{"compound": "triclinic InGaAl₂Sb₄", "space_group": "P1", "system": "58% unlike-species pairs, P1 ordering", "method": "LDA", "remark": "doubtful: it includes the strain energy of another functional's geometry", "energy relative to the Cm order with 46% unlike pairs [meV/atom]": -0.152}